First-principles data

formula & space group & functional & result \\
\hline
Na2Ga2Te3S & C2 & r2SCAN+rVV10 & Ga 4s orbital occupancy per atom 1.1; centroid of the occupied Ga 4s PDOS (E$_{VBM}$ = 0) -6.93 eV; Ga 4p orbital occupancy per atom 1.9; Te 5s orbital occupancy per atom 1.7; centroid of the occupied Te 5s PDOS (E$_{VBM}$ = 0) -10.43 eV; Te 5p orbital occupancy per atom 4.5 \\
Zn$_{4}$HfSr & No. 191 & r2SCAN meta-GGA & λ at the reflectance dip 600 nm; R at the reflectance dip 50 % \\
AlSc$_{2}$Si & No. 38 & r2SCAN meta-GGA & Sc 3d partial density of states at the Fermi level per eV per Sc atom 0.88; Al 3p partial density of states at the Fermi level per eV per Al atom 0.27; Si 3p partial density of states at the Fermi level per eV per Si atom 0.13 \\
ordered RbLiTe$_{0.5}$Se$_{0.5}$ & No. 99 & r2SCAN+rVV10 & hole effective mass in the ab plane 0.81 m0; hole eff. mass (c direction) 11 m0 \\
RhCoAs & No. 129 & r2SCAN meta-GGA & density of states at the Fermi level 0.56 per eV per atom \\
Cu15Nb2V3S20 & P-42m & r2SCAN meta-GGA & elastic constant C$_{11}$ 101 GPa; elastic constant C$_{12}$ 17.6 GPa; elastic constant C$_{13}$ 17.6 GPa; elastic constant C$_{33}$ 100 GPa; elastic constant C$_{44}$ 21.2 GPa; elastic constant C$_{66}$ 21.3 GPa \\
Ag$_{2}$Pd$_{5}$Cr & No. 139 & r2SCAN meta-GGA & principal component of the electric field gradient at the chromium site 1.26 ×10²¹ V/m²; η$_{Q}$(Cr) 0.47; Cr NQCC (absolute value) 4.55 MHz; frequency of the uppermost Cr NQR line 2.36 MHz; principal component of the electric field gradient at the silver site -1.42 ×10²¹ V/m²; η$_{Q}$(Ag) 0.03 \\
BiKRb$_{2}$Br$_{6}$ & No. 14 & r2SCAN+rVV10 shifted to the HSE06 gap & refractive index at 589 nm for light polarized at 8° to a 1.93; index of refraction at 589 nm almost perpendicular to the ab-plane 1.93; n (E ∥ b, λ = 589 nm) 1.94 \\
C$_{4}$H$_{14}$O$_{8}$P$_{2}$Zn & No. 15 & r2SCAN+rVV10 & bulk elastic modulus 20 GPa \\
MnSbS$_{2}$ & No. 166 & r2SCAN meta-GGA & Sb NQCC (absolute value) 307 MHz; frequency of the uppermost Sb NQR line 92.2 MHz; principal component of the electric field gradient at the sulfur site 5.05 ×10²¹ V/m²; η$_{Q}$(S) 0.00; S NQCC (absolute value) 8.48 MHz; frequency of the uppermost S NQR line 4.24 MHz \\
Rh$_{5}$MnSc$_{4}$ & No. 123 & r2SCAN meta-GGA & λ at the reflectance dip 420 nm; R at the reflectance dip 33 % \\
Al$_{2}$GeO$_{6}$H$_{2}$ & No. 15 & r2SCAN meta-GGA & Ge NQCC (absolute value) 24.4 MHz; frequency of the uppermost Ge NQR line 4.05 MHz; principal component of the electric field gradient at the hydrogen site 4.06 ×10²¹ V/m²; η$_{Q}$(H) 0.07; H NQCC (absolute value) 0.281 MHz; frequency of the uppermost H NQR line 0.216 MHz \\
ZnSnS$_{3}$O$_{12}$ & No. 161 & HSE06 hybrid DFT & calculated direct gap E$_{g}$^dir 4.59 eV; calculated fundamental gap including spin–orbit effects 4.59 eV; calculated minimum vertical band gap in the presence of SOC 4.59 eV \\
Bi$_{7}$In$_{6}$Ba$_{4}$ & No. 229 & r2SCAN+rVV10 & ε$_{2}$^inter(3 eV) 15; ε$_{2}$^inter(5 eV) 4.0 \\
Zr2TiGa2 & P4/mbm & r2SCAN meta-GGA & d ln μ/d ln V of the magnetic moment μ 0.90; bulk modulus B 118 GPa \\
InYSe$_{3}$ & No. 160 & r2SCAN+rVV10 & electron effective mass 0.21 m0 \\